{"formula": "N DB with two Ga back bonds and one Al back bond near the Si₃N₄/Al₀.₂₅Ga₀.₇₅N interfaces on the polar faces", "case": "0.9 Å into the Al0.25Ga0.75N from interface 2, the N face, (000-1), of Al0.25Ga0.75N against Si3N4, total charge +1, reaction: N-H + H on an anion → bare N + H2", "xc": "HISS", "remark": "one path at one site in one model; not checked against measurements", "energy of the initial state relative to the neutral dangling bond alone, H2 in the gas and a hole at the valence edge of Al0.25Ga0.75N [eV]": -6.68}